First-principles data

At the rev-vdW-DF2 level, the reaction Ru(CH2CHCHCH2)(PhEt)* → Ru(cyclo[C(CH2CH2)CHCHCHCHCH])(CH2CHCHCH2)* + H* on Ru(10-15) precovered with 1.2 PhEt per nm² (1.69 nm² cell, PhEt: ethylbenzene) (remark: this method missed its lab check on clean surfaces' barriers; the barrier may be too high, as the path starts above the reactants' lowest state) shows an energy of the transition state relative to the gas-phase reactant of -4.01 eV.
According to PBEsol on rescaled r2SCAN geometries, an additional Br atom in a-W2N (in one cell, at the highest saddle of the easiest endless path, with nearby atoms W 2.37, W 2.38, W 2.43, N 2.46, N 2.50, W 2.92, W 3.00 Å away, without zero-point energy) (remark: not checked against measurements; the glass itself settled at a saddle, which makes this unsure; an unconverged hop may be higher; for H in metallic glasses such barriers are mostly above the measured ones; a learned potential made the glass) has an activation energy of permeation (per atom, from Br2 gas) of 5.06 eV.
At the r2SCAN+rVV10 level, antipolar orthorhombic (Pbca) ZrO2 with Ba on 6.25% of the cation sites and W on 6.25% of the cation sites (stress-free, one quasi-random Zr28Ba2W2O64 cell) (remark: not checked against measurements) shows an energy relative to the polar Pca21 phase of -9.8 meV per formula unit.
According to HSE, a manganese-on-germanium substitution in tetragonal GeO2 (charge -1, spin 2, about D2h symmetry, nucleus: O with 3 Ge at 1.84 to 1.90 Å, 4.4 Å from the atom with the most spin, mean of 2 alike) has a net p spin on the atom (in its PAW sphere) of 0.002 electrons.
At the DD-r2SCAN level, Mg on Al's site in theta-Al2O3 in C2/m (on the Al site with 6 O neighbours at a mean 1.93 Å, net spin 1 μB at charge 0 and 0 μB at charge -1) shows a transition level above valence band (0/-1) of 1.76 eV and a transition level below conduction band (0/-1) of 6.89 eV. In experiments on Al2O3 (phase not stated), the defect level above the valence band is 0.7 eV (for Mg, acceptor on Al site, hole release energy).
At the HSE level, interstitial Cu near the interface of amorphous HfO2 on amorphous InGaZn4O7 (1.7 Å into the amorphous InGaZn4O7 from interface 2, bonded to 4 O at charge +3, bonded to 3 O + 2 Zn at charge +1) (remark: one site in one model; the defect moves or rebonds away from this site; its depth differs with its charge) shows a net spin moment (charge state +2) of 1 μB, a length of the Cu atom's shortest bond, to O (charge state +2) of 1.890 Å, an intrinsic atomic orbital (IAO) charge of the Cu atom (charge state +2) of 1.26 e and a largest Hirshfeld spin of one atom, on Cu (charge state +2) of 0.72 μB.
At the HISS level, a vacant O site near the amorphous HfO2/monolayer MoS2 interface (depth 5.0 Å in a-HfO2 from interface 2, 3-fold Hf-coordinated site, EF = EV(1L-MoS2), O2 molecule as reference) (remark: one site in one model; not checked against measurements) shows a formation energy (charge +1) of 4.05 eV and a formation energy (charge 0) of 7.02 eV.
At the r2SCAN ΔSCF level, the complex formed by a titanium-on-hafnium substitution and a sulfur-on-oxygen substitution in baddeleyite-type HfO2 (charge +2, on the O site with 3 Hf at 2.04 to 2.14 Å, atom: S with 1 O at 1.68 Å, 1 Ti at 2.33 Å and 5 Hf at 2.71 to 3.33 Å, part of the defect) (remark: such values missed their lab check, which had only other elements) shows a core-level S 2p binding-energy shift (relative to S on O's site at charge 0) of 3.07 eV, an initial-state part of the S 2p shift (relative to S on O's site at charge 0) of 3.18 eV and a final-state (screening) part of the S 2p shift (relative to S on O's site at charge 0) of -0.11 eV.
At the TASK level, a V_As+F defect near the interface of a pseudomorphic In0.5Ga0.5As film on InP(001) (in the In0.5Ga0.5As, 0.8 Å away from interface 1) (remark: one site in one model; one charge is only metastable; its depth differs with its charge; the same calculation in HSE06 missed its lab check) shows a transition level above valence band of In0.5Ga0.5As (+1/0) of -0.24 eV.
According to ωB97M-V//ωB97X-D3(BJ), gaseous TiCl3(py) (name: trichloro(pyridine)titanium) (remark: not checked against measurements) has an adiabatic electron affinity of 1.53 eV.
At the transition-state theory on HSE06-D3(BJ)//r2SCAN+rVV10 level, the reaction O-AlMe(OiPr)* + H2O → O-Al(OH)(OiPr)* + CH4 (co-reactant's ligand exchange; following O-H* + AlMe2(OiPr) → O-AlMe(OiPr)* + CH4; the grafted Al is bonded to one O and one OH of the surface) on amorphous Ta2O5 with 4.7 OH groups per square nanometer (1.27 nm² simulation cell) (remark: r2SCAN+rVV10 missed its lab check on barriers; one patch of a glass that a learned potential made) shows a log10 of the rate of crossing the barrier in s⁻¹ (from the gas at 1 Torr, per free site, 100 °C) of -1.5, a log10 of the rate of crossing the barrier in s⁻¹ (from the gas at 1 Torr, per free site, 200 °C) of -0.8, a log10 of the rate of crossing the barrier in s⁻¹ (from the gas at 1 Torr, per free site, 300 °C) of -0.3, a log10 of the rate of crossing the barrier in s⁻¹ (from the gas at 1 Torr, per free site, 400 °C) of 0.1, a log10 of the rate constant of crossing the barrier in s⁻¹ (from the adsorbed state, 100 °C) of 0.1 and a log10 of the rate constant of crossing the barrier in s⁻¹ (from the adsorbed state, 200 °C) of 2.7.
At the HSE06 on r2SCAN geometries level, an O atom (bonded to 2 Ga and 1 Zn; 2.99 Å from the defect) at an O vacancy holding one H (charge +1; as H on metal; the missing O was bonded to 2 Ga and 1 Zn; nearest metals Ga at 1.6 Å, Zn at 1.9 Å, Ga at 2.1 Å, Zn at 3.4 Å and Zn at 3.7 Å) in amorphous Ga-Zn oxide (Ga:Zn = 2:1) (remark: such values missed their lab check; a learned potential made the glass) shows a quadrupole coupling C_Q of ¹⁷O of 5.64 MHz.
At the GGA-PBEsol level, the band of the Si-O stretch of O bonded to Hf and Si (mixed with the C-C stretch of CH3 bonded to C; the higher in wavenumber of 2 such; 2 modes per cell) at the reacting site after the step O-H* + (O)2Hf(NEtMe)2* → (O)3Hf(NEtMe)* + HNEtMe (earlier: Hf(NEtMe)4 binds at O-H and loses NEtMe as HNEtMe, then the grafted group loses NEtMe as HNEtMe to another O-H) on amorphous SiO2 slab bearing 4.1 OH per square nanometer of surface (slab model with a cell area of 1.5 nm²) (remark: not checked against measurements; one small patch, and a learned potential made the glass; the product may have lower forms) shows an infrared intensity (per cell, field normal to the surface) of 250 km/mol.
According to HSE, interstitial H near the Al2O3/In-terminated InP(001) interface (6.1 Å into the InP from interface 2, the lower cation-terminated (001) face of InP against Al2O3, bonded to 1 P at charge +1, bonded to 1 In at charge -1) (remark: one site in one model; a metastable level; its depth differs with its charge; this method missed its lab check) has a transition level above valence band of InP (0/-1) of 1.08 eV, a transition level below conduction band of InP (0/-1) of 0.24 eV, a transition level above valence band of amorphous Al2O3 (0/-1) of 2.33 eV and a transition level below conduction band of amorphous Al2O3 (0/-1) of 3.10 eV.
According to r2SCAN+rVV10, the reaction N2H4 → NHNH2* + H* (dissociative adsorption) on Cu(110) surface, no adsorbates or surface termination groups (1.08 nm² simulation cell) has a H-N distance at the transition state (a bond that the reaction breaks) of 1.64 Å and a lower bound on the transition state's imaginary frequency of 1064 cm-1.
According to GGA-PBEsol, a single W adatom on a single pseudomorphic layer of Cu on Rh(111) (remark: the adatom is metastable, as it's lower once it enters or rearranges the surface; it's partly embedded in the top layer; the added element's arrangement is assumed) has a distance to the nearest Rh atom (at its lowest site) of 2.23 Å, a height above the clean surface's outermost atom (at its lowest site) of 0.10 Å, a Bader charge (at its lowest site) of 0.76 e and a magnitude of its Hirshfeld spin moment (at its lowest site) of 0.00 μB.
At the HSE level, the complex formed by lithium in an interstitial position and a substitutional gold atom in Si (net spin moment: 1 μB for charge -1, 0 μB for charge -2) (remark: such values missed their lab check) shows a relaxation energy (charge -1, from the geometry of charge -2) of 0.10 eV, a Huang Rhys factor (charge -1, from the geometry of charge -2) of 5.7, an effective phonon energy (charge -1, along the -1/-2 configuration coordinate) of 18 meV, a relaxation energy (charge -2, from the geometry of charge -1) of 0.10 eV, a Huang Rhys factor (charge -2, from the geometry of charge -1) of 5.8 and an effective phonon energy (charge -2, along the -1/-2 configuration coordinate) of 18 meV.
According to r²SCAN, silicon-doped, cation-deficient Zn0.67Mg0.33O, hexagonal BN-like polymorph with planarity enforced, 4.17% dopant and 4.17% compensating vacancies on cation sites (zero stress, one Zn28Mg16Si2O48 special quasirandom structure (SQS)) (remark: not checked against measurements) has an energy relative to the wurtzite phase of 38.1 meV per formula unit.
At the optB88-vdW//rev-vdW-DF2 level, AlF/Ir(100) (periodic surface cell of 1.19 square nanometres) (remark: not checked against measurements; lies above a mixture of thinner and denser layers in rev-vdW-DF2) shows a mean adsorption energy per adsorbate (negative if bound) (5.0 per nm²) of -4.09 eV.
At the r²SCAN level, a Ga atom (bonded to 5 O; 3.66 Å from the defect) at interstitial H (charge -1; as H on metal; nearest metals In at 1.7 Å, In at 3.0 Å, Ga at 3.1 Å, Ga at 3.3 Å and Ga at 3.6 Å) in amorphous In-Ga-Zn oxide (In:Ga:Zn = 2:3:1) (remark: such values missed their lab check; a learned potential made the glass; usually not the lowest form at this charge) shows a quadrupole coupling C_Q of ⁷¹Ga of -7.4 MHz and a field-gradient asymmetry η of 0.70.
At the optB86b-vdW on r2SCAN geometries level, Cd(i) diffusion in WN in Pm-3m (remark: not checked against measurements) shows a migration barrier (in all three dimensions) of 4.68 eV, a solution energy at the highest saddle (against bulk Cd) of 9.15 eV, an energy of the true interstitial above the lowest form, where it takes a host atom's site of 0.39 eV and a migration barrier as a true interstitial, never resting on a host atom's site of 4.30 eV.
At the HSE06 on r2SCAN geometries level, an O atom (bonded to 3 In and 1 Zn; 2.37 Å from the defect) at an O vacancy holding one H (charge -1; as H on metal; the missing O was bonded to 2 In, 1 Ga and 1 Zn; nearest metals Zn at 1.8 Å, Ga at 2.0 Å, In at 2.2 Å, In at 2.6 Å and In at 3.3 Å) in amorphous In-Ga-Zn-O (In:Ga:Zn = 3:2:1) (remark: such values missed their lab check; a learned potential made the glass; it may ionize in a larger cell; metals trap two of the electrons, and in HSE06 such forms are almost never as stable as charge +1; includes a lasting rearrangement of the glass) shows a quadrupole coupling C_Q of ¹⁷O of -2.55 MHz.
According to r2SCAN+rVV10 on rev-vdW-DF2 geometries, an ordered monolayer of the phosphonic acid C12H11O3P (R-PO(OH)2 → RPO3H* + H*, R = biphenyl-4-yl, H* on a surface anion) on pristine (110) surface of rutile TiO2 (grafting density 3.49 molecules/nm², 2 per simulation cell) (remark: this kind of calculation missed its lab check; sensitive to the slab's thickness; such changes were mostly too negative; protons moved, so the layer isn't quite the equation's product) has a change in work function on coating (the step in the vacuum level, with no band bending) of -1.82 eV.
According to r2SCAN+rVV10, layered hexagonal (held flat) ZnO with Li on 25% of the cation sites and Ga on 25% of the cation sites (stress-free, one quasi-random Zn24Li12Ga12O48 cell) has an effective coordination number of Zn of 4.3, a mean bond length of Zn of 2.010 Å, an effective coordination number of Li of 4.2, a mean bond length of Li of 2.016 Å, an effective coordination number of Ga of 4.4 and a mean bond length of Ga of 1.906 Å.